Li<sub>Ga</sub> in corundum-type Ga<sub>2</sub>O<sub>3</sub> was studied in DD-RSH-CAM (remark: the host's gap may be too wide), where its transition level above valence band (+3/0) equals 1.65 eV, its transition level below conduction band (+3/0) equals 4.24 eV, its transition level above valence band (0/-2) equals 2.32 eV and its transition level below conduction band (0/-2) equals 3.57 eV.